Simulation summary

ZrBeSi (space group P63/mmc), +0.75% biaxial strain in the (10-10) plane | CHGNet 0.3.0 (machine-learned potential) | lowest ω<sub>opt</sub>(Γ) (< 0 if imaginary): 73.24 cm^-1
In<sub>6</sub>P<sub>4</sub>SbAs (space group Cm) | PET-OMAD-S+D3(BJ) (machine-learned potential) | lowest ω<sub>opt</sub>(Γ) (< 0 if imaginary): 42.69 cm^-1
hafnium(IV) selenide (HfSe<sub>2</sub>), atomically thin sheet, +0.8% biaxial strain in its plane | SevenNet-0+D3(BJ) (machine-learned potential) | lowest ω<sub>opt</sub>(Γ) (< 0 if imaginary): 101.0 cm^-1
WTeCrMoS<sub>12</sub> (space group P4) | PET-OMAD-S (machine-learned potential) | lowest ω<sub>opt</sub>(Γ) (< 0 if imaginary): -52.75 cm^-1
Mg2SSe (space group R3m) | DFT (LDA) | lowest ω<sub>opt</sub>(Γ) (< 0 if imaginary): 63.95 cm^-1
high tridymite (silicon dioxide), -0.8% uniaxial strain along [0001] | RPBE | lowest ω<sub>opt</sub>(Γ) (< 0 if imaginary): -120.7 cm^-1
HfWO<sub>5</sub> (space group Pmma), at 10 GPa | DFT-r2SCAN | lowest ω<sub>opt</sub>(Γ) (< 0 if imaginary): -203.4 cm^-1
cubic strontium zirconium oxide | MACE-MPA-0 (machine-learned potential) | lowest ω<sub>opt</sub>(Γ) (< 0 if imaginary): -81.70 cm^-1
Ni<sub>2</sub>InAl (space group P4/mmm) | MACE-MPA-0 (machine-learned potential) | lowest ω<sub>opt</sub>(Γ) (< 0 if imaginary): 71.32 cm^-1
cubic tripotassium bismuthide (space group Fm-3m), +2% uniaxial strain along [110], other dimensions held | DFT-r2SCAN | lowest ω<sub>opt</sub>(Γ) (< 0 if imaginary): 49.21 cm^-1
TiMoS4 (space group Pm) | GFN1-xTB (tight binding) | lowest ω<sub>opt</sub>(Γ) (< 0 if imaginary): 117.1 cm^-1
FeSi-type RuSi (space group P213), +2% biaxial strain in the (001) plane | DFT-PBEsol | lowest ω<sub>opt</sub>(Γ) (< 0 if imaginary): 158.0 cm^-1
Ga<sub>2</sub>TeS (space group R-3m) | PET-OMat-S (machine-learned potential) | lowest ω<sub>opt</sub>(Γ) (< 0 if imaginary): 41.98 cm^-1
Zn<sub>2</sub>STe (space group R3m) | PET-OMAD-S (machine-learned potential) | lowest ω<sub>opt</sub>(Γ) (< 0 if imaginary): 48.92 cm^-1
Al<sub>6</sub>PAs<sub>5</sub> (space group Cm) | GFN1-xTB (tight binding) | lowest ω<sub>opt</sub>(Γ) (< 0 if imaginary): 45.79 cm^-1
CoPdMn (space group P-3m1) | MACE-MPA-0 (machine-learned potential) (remark: not the ground state) | lowest ω<sub>opt</sub>(Γ) (< 0 if imaginary): 51.99 cm^-1